Calculated properties

rev-vdW-DF2 run on 4-atom W cluster on α-cristobalite SiO2(101) at 4.9 Cl nm⁻², unreacted with the surface (remark: the same calculation in r2SCAN+rVV10 missed its lab check; may include a change of the surface itself; rests on an intact structure that is metastable against reacting with the surface) finished: energy of the heaped or upright form less the flat-lying form = -1.38 eV
rev-vdW-DF2 run on a 5-atom Sn cluster on monolayer MoS2, unreacted with the surface (remark: the same calculation in r2SCAN+rVV10 missed its lab check) finished: energy of the heaped or upright form less the flat-lying form = -0.55 eV
DFT-PBEsol run on cluster of 5 Ti atoms on TiN(111) where the next N layer is replaced in full by O, unreacted with the surface (remark: the same calculation in r2SCAN+rVV10 missed its lab check; rests on an intact structure that is metastable against reacting with the surface; its magnetic state differs between methods; an idealized termination) finished: energy of the heaped or upright form less the flat-lying form = 0.80 eV